- Al2 As2 In1 P1 in I-4m2: PBEsol (remark: doubtful) static dielectric constant κ 13
- Na2InScS4 in P-3m1: r2SCAN static dielectric constant κ 14
- Rb2CaMgSb2 in P-4m2: SOGGA (remark: doubtful) static dielectric constant κ 12
- Au1 O8 Rb1 S2 in P-1: PBEsol static dielectric constant κ 7
- CaSn2O5 in C2/c: r2SCAN+D3(BJ)-ATM static dielectric constant κ 16
- NaCl-type magnesium selenide, +1.2% uniaxial strain along [001]: r2SCAN static dielectric constant κ 18
- Al2In2GaN5 in R-3m: PBEsol static dielectric constant κ 38
- rhombohedral perovskite lanthanum gallium oxide, +2.4% uniaxial strain along [1-100]: PBEsol static dielectric constant κ 35; vs measured: unstrained LaGaO3 (orthorhombic, Pnma): static permittivity 25 (at 1 MHz)
- titanium(IV) oxide-II in Pbcn, -1% biaxial strain in the (001) plane: PBEsol static dielectric constant κ 66; vs measured: unstrained TiO2 (tetragonal): static permittivity 100 (at 1 MHz)
- I4 K2 Se1 in I4/mmm, +1.12% shear strain between [001] and [110]: r2SCAN static dielectric constant κ 8
- R-diniobium pentoxide, -1% uniaxial strain along [001]: r2SCAN static dielectric constant κ 26; vs measured: unstrained Nb2O5 (amorphous): static permittivity 41.4 (ac value)
- Ca2 F2 Te1 in Fmmm: PBEsol (remark: doubtful: it relaxed to a cell whose proportions differ from the given one's by over 8%) static dielectric constant κ 15